Simulation summary

tetragonal Nb3S2 (I4/mmm, No. 139) by optB88-vdW => average DOS within approximately ±0.2 eV of the Fermi level 0.466 states/eV per atom